BaZn2SnGe in I4mm by r²SCAN → electrons per atom (filled shells, Ba 5p) 6.0, band centre from the Fermi level (filled shells, Ba 5p) -14.00 eV, electrons per atom (filled shells, Zn 3d) 10, band centre from the Fermi level (filled shells, Zn 3d) -7.70 eV, electrons per atom (filled shells, Sn 5s) 1.6, band centre from the Fermi level (filled shells, Sn 5s) -7.72 eV
TiMnRhGe in F$\bar{4}$3m, No. 216 by r2SCAN shifted to the HSE06 gap → refractive index at long wavelengths 4.62, electronic permittivity 21.3, refractive index at 589 nm 5.86, onset of direct absorption at 1 per μm 1.52 eV, calculated onset above band gap 0.50 eV, onset of direct absorption at 10 per μm 2.03 eV
(H$_{3}$O)K(HSO$_{4}$)$_{2}$ in P2$_{1}$/c, No. 14 by r²SCAN → mean Bader basin volume (K) 19.3 Å³, mean Bader basin volume (H) 1.4 Å³, mean Bader basin volume (S) 3.7 Å³, mean Bader basin volume (O) 18.0 Å³
LiMnP$_{2}$S$_{6}$ in C2, No. 5 by r2SCAN+rVV10 → volume 20 Å³/atom
NbP4O12 in C2/c by r²SCAN → field gradient Vzz (Nb) 6.27 ×10²¹ V/m², field gradient's asymmetry (Nb) 0.05, quadrupole coupling size (Nb) 48.5 MHz, highest NQR line (Nb) 8.09 MHz
TaPt3Al2 in P4/mmm by r²SCAN → interband ε2 (0.5 eV) 44, interband ε2 (0.75 eV) 41, interband ε2 (1 eV) 32, interband ε2 (1.25 eV) 26, interband ε2 (1.5 eV) 23, interband ε2 (2 eV) 14
Cu$_{2}$Mg(PO$_{4}$)$_{2}$ in C2, No. 5 by HSE → calculated band gap 3.8 eV
HgCd$_{2}$Te$_{3}$ in Cc, No. 9 by r2SCAN+rVV10 → hole mass (at 3° from [101]) 0.52 m_e, hole mass (at 3° from [10−1]) 0.54 m_e, hole mass (along b) 0.57 m_e
KBiHg$_{2}$F$_{8}$ in Pmmm, No. 47 by r2SCAN shifted to the HSE06 gap → onset of direct absorption at 1 per μm 4.43 eV, calculated onset above band gap 0.40 eV, onset of direct absorption at 10 per μm 4.66 eV, direct absorption at 589 nm 0.00 per μm, efficiency of an ideal solar cell 0.5 μm thick by direct absorption 0.0 %
BaICl in Pnma by r2SCAN+rVV10 → energy above hull 0.0 meV/atom, cohesive energy 4.28 eV/atom, density 4.84 g/cm³, formation energy with spin-orbit coupling -2.608 eV/atom; vs measured: BaICl (Pnma): density 4.6 g/cm³ (Eu-doped)
K2TiW3O12 in R-3m by r²SCAN → distance to the next valence band 0.00 eV
HfTaNb6 in Amm2 by r²SCAN → interband ε2 (0.5 eV) 153, interband ε2 (0.75 eV) 61, interband ε2 (1 eV) 27, interband ε2 (1.25 eV) 20, interband ε2 (1.5 eV) 17, interband ε2 (2 eV) 12